Relaxed structures from a DFT study of the reaction N-H* + Hf(NEtMe)4 → N-Hf(NEtMe)3* + HNEtMe (first ligand exchange) on TiN(111), with a full layer of NH in the places of the next N

They can include metastable forms and reference structures, such as a clean host or a free molecule. Learned potentials proposed many of the starting structures, and made any amorphous part.

A slab (C9H35HfN51O12Ti48), relaxed in r2SCAN+rVV10 with the first 48 atoms held:
156
Lattice="10.3475 0 0 -5.1737 8.9612 0 0 0 30" pbc="T T F"
O 1.725 0 6
O 6.898 0 6
O -0.862 1.494 6
O 4.311 1.494 6
O 1.725 2.987 6
O 6.898 2.987 6
O -0.862 4.481 6
O 4.311 4.481 6
O -3.449 5.974 6
O 1.725 5.974 6
O -0.862 7.468 6
O 4.312 7.468 6
Ti 3.449 0 6.95
Ti 8.623 0 6.95
Ti 0.862 1.494 6.95
Ti 6.036 1.494 6.95
Ti -1.725 2.987 6.95
Ti 3.449 2.987 6.95
Ti 0.862 4.481 6.95
Ti 6.036 4.481 6.95
Ti -1.725 5.974 6.95
Ti 3.449 5.974 6.95
Ti -4.311 7.468 6.95
Ti 0.862 7.468 6.95
N 0 0 8.169
N 5.174 0 8.169
N 2.587 1.494 8.169
N 7.761 1.494 8.169
N 0 2.987 8.169
N 5.174 2.987 8.169
N -2.587 4.481 8.169
N 2.587 4.481 8.169
N 0 5.974 8.169
N 5.174 5.974 8.169
N -2.587 7.468 8.169
N 2.587 7.468 8.169
Ti 1.725 0 9.389
Ti 6.898 0 9.389
Ti -0.862 1.494 9.389
Ti 4.311 1.494 9.389
Ti 1.725 2.987 9.389
Ti 6.898 2.987 9.389
Ti -0.862 4.481 9.389
Ti 4.311 4.481 9.389
Ti -3.449 5.974 9.389
Ti 1.725 5.974 9.389
Ti -0.862 7.468 9.389
Ti 4.312 7.468 9.389
N 8.623 0.003 10.612
N 0.863 1.498 10.61
N 6.036 1.495 10.608
N 3.447 2.985 10.61
N 8.617 2.992 10.61
N 0.862 4.478 10.612
N 6.027 4.486 10.613
N -1.723 5.975 10.609
N 3.45 5.974 10.614
N -4.31 7.469 10.612
N 0.871 7.46 10.613
N -1.72 8.957 10.609
Ti 0.004 0.006 11.827
Ti 2.589 1.478 11.821
Ti 7.755 1.505 11.845
Ti -0.014 2.985 11.825
Ti 5.173 2.988 11.828
Ti 2.584 4.473 11.837
Ti 7.744 4.49 11.818
Ti -0.006 5.968 11.83
Ti 5.169 5.991 11.845
Ti -2.574 7.466 11.848
Ti 2.608 7.474 11.844
Ti 0.014 8.95 11.816
N 6.902 0.005 13.042
N 4.304 1.502 13.042
N 9.478 1.491 13.045
N 1.716 2.976 13.039
N -3.445 5.977 13.05
N 1.73 5.967 13.049
N -3.449 8.958 13.041
N 6.899 3 13.052
N -0.853 4.482 13.051
N 4.309 4.479 13.051
N -0.855 7.469 13.054
N 4.302 7.453 13.083
Ti 0.866 1.504 14.229
Ti 6.046 4.468 14.242
Ti -4.299 7.479 14.249
Ti 0.848 7.477 14.23
Ti 8.613 0.021 14.266
Ti 6.049 1.491 14.279
Ti -1.724 2.992 14.292
Ti 3.433 3.023 14.347
Ti -1.734 5.988 14.308
Ti -1.732 8.959 14.287
Ti 0.913 4.49 14.361
Ti 3.424 5.904 14.36
N 5.184 0 15.327
N 2.577 1.479 15.35
N 7.754 1.504 15.343
N 5.183 2.981 15.348
N 2.58 4.471 15.272
N -2.588 7.469 15.346
N -0.006 2.972 15.354
N 7.748 4.493 15.365
N 0.005 5.989 15.359
N 2.641 7.472 15.448
N 5.148 8.938 15.439
N 5.154 6.036 15.482
H 0.334 0.551 16.207
H 5.617 5.53 16.242
H 1.987 7.339 16.223
H 5.174 0.019 16.339
H 7.885 1.34 16.341
H -2.871 7.491 16.33
H 2.614 1.547 16.362
H 5.271 2.908 16.357
H 0.073 3.016 16.366
H -2.566 4.444 16.38
H -0.032 5.985 16.375
H 4.096 4.337 17.092
Hf 4.307 7.528 17.111
H -1.577 8.573 17.434
H 6.387 0.817 17.732
H -1.571 2.765 17.721
H 1.375 0.781 17.948
H 1.308 8.014 17.864
N 8.345 0.028 18.125
C 3.74 4.548 18.095
N -4.151 7.688 18.073
H 2.782 4.013 18.198
C 1.725 8.951 18.249
N 3.572 5.973 18.293
H -2.584 6.244 18.251
C -1.912 8.843 18.436
H 6.123 5.626 18.496
C -3.439 8.877 18.522
H 3.665 0.87 18.68
C 8.464 2.476 18.728
C -3.576 6.488 18.666
H 7.382 2.613 18.793
H 4.437 4.1 18.826
H -0.38 0.978 19.032
C 8.88 1.033 19.036
H -1.484 8.132 19.144
H 6.592 0.049 19.306
H -1.423 3.164 19.442
H 1.478 0.133 19.576
C 3.013 6.209 19.625
H 2.533 7.186 19.654
H 2.228 5.461 19.821
H -3.454 6.579 19.757
H 8.565 0.797 20.068
H 4.755 6.983 20.641
H 4.6 5.225 20.761
C 4.042 6.164 20.754
H 3.551 6.267 21.725
